DFT results

According to DFT (PBE), the (001) surface of Ni3Sn4 (space group C2/m) (5.0 Å film) has a work function of 4.45 eV.
According to DFT (PBEsol), the (100) facet of VNbO4 (space group P-421m) (4.7 Å thick) has a work function of 5.06 eV.
According to revPBE, the (11-20) facet of RuCuAl4 (space group R-3m) (4.1 Å thick) has a work function of 4.03 eV.
At the r2SCAN meta-GGA level, the (10-10) facet of LiC6 (space group P6/mmm) (14.9 Å thick) shows a work function of 5.64 eV.
According to DFT (PBE), a two-dimensional structure of ordered Zr0.5Ti0.5Te1.25Se0.75 (remark: doubtful) has a work function of 4.95 eV.
According to DFT (PBEsol), the (100) surface of Ti4CS (space group I-4m2) (8.9 Å film) has a work function of 3.56 eV.
According to r2SCAN meta-GGA, the (10-10) facet of HfRe2 (space group P63/mmc) (13.6 Å thick) has a work function of 4.07 eV.
According to DFT-LDA, a sheet of NbSe2 has a work function of 5.80 eV.
At the DFT (PBEsol) level, the (110) facet of NiZnSb (space group F-43m) (6.2 Å thick) shows a work function of 4.64 eV.
According to optB88-vdW, a substitutional Mg impurity at the P site (4-fold site) in a sheet of PTaC2 (on 1 of 8 sublattice sites) (remark: doubtful) has a work function of 5.67 eV.
At the r2SCAN meta-GGA level, the (001) facet of delta-HfN (6.8 Å thick) shows a work function of 2.25 eV. Measurements on HfN (Fm-3m) find a work function of 3.7 eV.
According to revPBE, the (001) surface of Au (space group Fm-3m) (4.1 Å film) has a work function of 5.09 eV. As measured, it has a work function of 5.47 eV (fcc, single crystal, (001) face).
At the DFT (PBEsol) level, the (100) surface of Co2NiSi6 (space group I4/mmm) (3.8 Å film) shows a work function of 4.86 eV.
According to r2SCAN meta-GGA, a (001) thin film of Ti2Ag (~12 Å thick) has a work function of 3.97 eV.
According to DFT (PBE), the (110) facet of ordered Hf0.8Zr0.2C (space group C2/m) (12.3 Å thick) has a work function of 3.69 eV.
At the DFT (PBE) level, the (001) facet of VW2Si6 (space group Fmmm) (20.4 Å thick) shows a work function of 4.32 eV.